Computed values

## t-Te, Ge_Te
hybrid DFT (HSE06) results
d_NN(Ge–Te) at q = -1: 2.72 angstrom
off-center displacement of Ge (charge state -1): 0.12 angstrom
d_NN(Ge–Te) at q = -2: 2.75 angstrom
off-center displacement of Ge (charge state -2): 0.16 angstrom